First-principles data

Calculations on Tb2ScNi2 (R-3) with r²SCAN yield a volume of 20.8 Å³ per atom.

With r²SCAN+rVV10, we obtain for RbAgUS3 (Cmcm) (remark: the magnetic order is undecided) a largest atomic moment of 1.94 μB and a magnetisation of 0.15 T.

With r²SCAN, we obtain for ordered In0.875Ga0.125S (Pm) an electronic permittivity by r2SCAN of 8.30.

Calculations on the (100) surface of Ni7Ga (Fm-3m) with r²SCAN yield a surface energy of 2.35 J/m².